DFT results

- the gas-phase reaction Sn(OMe)2 → Sn(OMe) + OMe: ωB97M-V//PBE0-D3(BJ) (remark: not checked against measurements) bond dissociation enthalpy at 298 K 335.8 kJ/mol, Gibbs energy of reaction at 298 K and 1 bar 288 kJ/mol, Gibbs energy of reaction at 500 K and 1 bar 255 kJ/mol, Gibbs energy of reaction at 700 K and 1 bar 221 kJ/mol
- undercoordinated Si site (three C neighbors, one dangling bond) to which H has been added near the boundary between SiO2 and the polar planes of 4H-SiC (model 2), depth 0.8 Å in the 4H-SiC, SiO2 on Si-face (0001), interface 1: HSE06 (remark: one site in one model; a lower structure may be missing; this method missed its lab check) binding energy (positive if bound) relative to a free H atom (charge 0 before and after) 3.74 eV, binding energy (positive if bound) relative to a free H atom (Fermi level at the VBM of 4H-SiC) 1.97 eV, binding energy (positive if bound) relative to a free H atom (Fermi level at mid-gap of 4H-SiC) 3.54 eV, binding energy (positive if bound) relative to a free H atom (Fermi level at the CBM of 4H-SiC) 3.54 eV
- a-In2O3:O_i, at a site where it rests at charge 0 as a peroxide ion, with O bonded to In at 2.13 Å, and O bonded to In at 2.11 Å, In at 2.17 Å, Fermi level at the conduction band minimum, against ½O2: HSE06 (remark: a learned potential made the glass; not checked against measurements, and a related check on crystals missed; a single hole may be bound too weakly; one site in one model; includes a lasting rearrangement of the glass) formation energy (charge -1) 0.75 eV
- surface reaction MoO2(CH3)Cl(ads) + H(ads) → MoO2Cl(ads) + CH4(ads) on Mo(111): RPBE//rev-vdW-DF2 (remark: this method puts whole depositions too far uphill) reaction energy (each species adsorbed separately) -0.33 eV
- GaN (wurtzite), Zn content 25% and Nb content 12.5% of cation sites, zero stress, one Ga30Zn12Nb6N48 SQS supercell, best unconstrained minimum-energy path found for switching 48 f.u.: HSE06 on r2SCAN+rVV10 geometries theoretical band gap (at the transition state) 2.11 eV
- bimolecular gas-phase insertion step SiF2 + MoCl4 → Mo(SiClF2)Cl3: CCSD(T)//ωB97X-D3(BJ) (remark: the same calculation in ωB97M-V missed its lab check on transition metals' reaction enthalpies) reaction enthalpy at 298 K -155.4 kJ/mol
- amorphous Si3N4 with 4.3 NH2 and 4.3 NH per nm², reaction N-H* + Hf(OtBu)4 → N-Hf(OtBu)3* + tBuOH (Hf(OtBu)4 = tetrakis(tert-butoxo)hafnium) at a full inhibitor layer of acetic acid (bound by AcOH + NH2* → C2H3O2* + NH3; 4.3 per nm²), less one molecule per cell,, 1.16 nm² cell: r2SCAN+rVV10 (remark: one patch of a glass that a learned potential made; the slab has a lower form) Bader charge of the reacting N atom at the transition state -2.24 e, Bader charge of the reacting H atom at the transition state 0.63 e, Bader charge of the reacting Hf atom at the transition state 2.64 e, Bader charge of the reacting O atom at the transition state -1.24 e
- pristine Cu(111), full inhibitor layer of hexanethiol (bound by HexSH → C6H13S* + ½ H2), grafting density 6.1 molecules/nm², 1.48 nm² simulation cell: RPBE//r2SCAN+rVV10 (remark: r2SCAN+rVV10 missed its lab check on layers' densities and losses) mean reaction energy per molecule 0.17 eV, reaction energy of putting back the most weakly held molecule 0.87 eV